Simulation summary

Crystal & Symmetry & Case & measured & Theory & Remark & Result \\
\hline
tetragonal ordered PbS$_{0.8}$Se$_{0.2}$ & I4/mmm & (100) surface, 6.3-Å-thick slab & - & DFT (LDA) & - & computed band gap 0.00 eV \\
cubic MoCoSi & F$\bar{4}$3m & (110) surface, 3.9-Å-thick slab & - & DFT-PBEsol & - & density of states N(E) averaged over approximately E$_{F}$ ± 0.2 eV 1.152 states/eV per atom; spin polarization P close to the Fermi level -5.39 %; largest atomic spin magnetic moment 0.114 μB \\
rhombohedral Zn$_{2}$HfSnO$_{6}$ & R3 & neutral interstitial copper, 40-site supercell & - & DFT-PBEsol & - & computed largest energy gap near the Fermi level 1.448 eV; computed HOMO-LUMO gap 0.000 eV \\
ilmenite-type ZnTiO3 & R-3 & (0001) surface, 18.4 Å film & - & PET-OMat-S (machine-learned potential) & - & surface energy 0.51 J/m2 \\
2H-WSSe & - & 2D slab, thickness of 3 layers & - & DFT (LDA) & doubtful: the gap is so narrow that the bands may be inverted & hole effective mass m$_{h}$* harmonically averaged over directions 1.020 m_0 \\
SrPd3Pt2 & Cmmm & - & - & DFT-PBEsol & - & mean nearest-neighbour (NN) distance of palladium for a coordination number of 6 2.681 Å \\
rhombohedral ZnS & R3m & (11$\bar{2}$0) surface, 5.8-Å-thick slab & ZnS (zincblende, F-43m): electron affinity = 3.9 eV & PBEsol+D3(BJ) & - & electron affinity 3.08 eV \\
monoclinic ZrGeSi$_{4}$N$_{8}$ & C2/m & - & - & GFN1-xTB (tight binding) & - & bulk modulus 218 GPa \\
GeSi7 & C2/m & - & - & HSE06@PBE & - & computed band gap 1.13 eV \\
Al2B3N5 & R3m & Ge substituting for Al (site 2 of 2), 1 in 8 & - & DFT-r2SCAN & - & lattice constant a 2.782 Å; unit-cell edge length c 34.41 Å; average of the 4 shortest interatomic distances from the doping site 1.818 Å; relative variation of the volume per atom 0.043 % \\
SnGe3Se2Te2 & Cm & (010) surface, 10.3 Å film & - & DFT (LDA) & doubtful: it includes the strain energy of another functional's geometry & surface energy 0.44 J/m2 \\
hexagonal Mn$_{3}$Ir & P6$_{3}$/mmc & (10$\bar{1}$0) surface, 8.9-Å-thick slab & - & DFT-PBEsol & doubtful & surface energy 3.16 J/m2 \\